First-principles data

compound & symmetry & case & method & result \\
\hline
calcium zinc phosphide CaZn$_2$P$_2$ & P-3m1, No. 164 & - & GW (G0W0 from LDA) & calculated smallest direct gap 1.841 eV \\
Al3N2P & P3m1 & - & LAK & volume 13.4 Å³ per atom \\
Ge$_3$Si$_3$N$_8$ & P-6, No. 174 & at 20 gigapascals & PBE & lattice constant a 7.638 Å; lattice constant c 2.940 Å; density 4.631 g/cm³; mean distance to the nearest neighbour 1.731 Å; shortest distance from Si to its first shell of neighbours 1.698 Å; longest distance from Si to its first shell of neighbours 1.719 Å \\
Al4HfTiC5 & R3m & - & PBEsol & density 5.282 g/cm³; mean distance to the nearest neighbour 2.049 Å; lattice constant a 3.276 Å; lattice constant c 40.02 Å; mean distance from the Ti site to its 6 nearest neighbours 2.254 Å \\